We ran r²SCAN on the Sr-Pd-In-Bi compound Sr2Pd4In3Bi (space group P-4m2, tetragonal) and found that its 400–700 nm absorption cross section per volume of a sphere in water in the small-particle limit is 36 μm²/μm³ and its 700–1350 nm absorption cross section per volume of a sphere in water in the small-particle limit is 3.4 μm²/μm³.
When LaScTe3 (lanthanum scandium telluride) (space group Pnma, orthorhombic) is calculated with r2SCAN+rVV10, the enthalpy of formation is -1.67 eV atom⁻¹.